First-principles data

crystal	space group	theory	bulk modulus B [GPa]
CdScAu<sub>2</sub>Si<sub>2</sub>	No. 187	DFT-HSE06	106
Nb<sub>3</sub>Co<sub>4</sub>Zn	No. 166	DFT-PBEsol	204
Pt<sub>2</sub>SiGe<sub>3</sub>	No. 224	SevenNet-l3i5 (machine-learned potential)	116
MgCd<sub>2</sub>Zn<sub>2</sub>Se<sub>5</sub>	No. 160	PET-MAD-S 1.6 (machine-learned potential)	52
YTaO4	Cmc21	DFT-PBEsol	108
Ta<sub>2</sub>GeSi<sub>3</sub>	No. 129	PET-OMAD-S (machine-learned potential)	168
Mg<sub>2</sub>CdO<sub>3</sub>	No. 164	PET-OMAD-S (machine-learned potential)	149
ZrWB4	Immm	DFT-r2SCAN	288